Simulation summary

- a free-standing (111) film of 2 cation layers cut from rhombohedral (R3) HfO2, indexed on a 5.1 × 5.1 × 5.1 Å cell, bare, faces named by its polarization as cut: r2SCAN+rVV10 (remark: this method missed its lab check; the film left that phase as it relaxed, and what it became depends on the search) interlayer relaxation between cation layers 1 and 2 relative to the bulk (numbered from the positive polar surface) -6.3 %